Calculated properties

We ran DFT-r2SCAN on the (100) surface of Mn3Fe (P4/mmm) and found that its surface energy is 2.12 J/m2.

When AlFeB (Pmma, #51) is calculated with DFT-r2SCAN, the energy of formation is -0.14 eV/atom.

When the (210) surface plane of K$_2$RbP (Fm$\bar{3}$m, #225) is calculated with DFT-r2SCAN, the surface energy is 0.27 J/m2.

When MoFeSi (P-62m) is calculated with DFT-r2SCAN, the volume is 13.0 Å³/atom.